DFT results

At the MACE-MPA-0 (machine-learned potential) level, YAl4GaN6 (C2) shows a V/N of 9.8 Å³ per atom.

At the HSE level, Al₂AsSb(11-20) (R3m) (film thickness 8.5 Å) shows a calculated direct band gap of 1.959 eV.